HISS predicts that 1T-TiS2 in P-3m1 has a calculated minimum direct band gap of 1.567 eV.
r2SCAN meta-GGA gives triclinic Cu₂InAlSeS₃ in P1 an enthalpy of formation of -0.8 eV/atom.
MACE-MPA-0 (machine-learned potential) gives Al4GeO8 in C2/m (+2% uniaxial strain along [100], other dimensions held) a total energy per atom referenced to zero strain of 2.608 meV atom⁻¹ and a uniaxial normal stress (compression negative) of 4.103 GPa.
TASK gives ScGaAlN3 in I4mm (+4.5% biaxial strain in the (110) plane) a calculated minimum direct band gap of 1.677 eV.
AM05+SOC gives LaPtTe in P-6m2 an enthalpy of formation of -1.1 eV/atom.
HSE06 hybrid DFT gives rhombohedral CsK₂InCl₆ in R3 a calculated VBM–CBM gap of 5.2 eV.
HSEsol predicts that L12 Mn3Ge in Pm-3m (-1% biaxial strain in the (001) plane) (remark: doubtful) has a lowest ω_opt(Γ) (< 0 if imaginary) of 159.1 cm^-1.
GGA-PBEsol gives hexagonal BaAg₂Sn₃ in P6/mmm a cell volume per atom of 26 Å³/atom.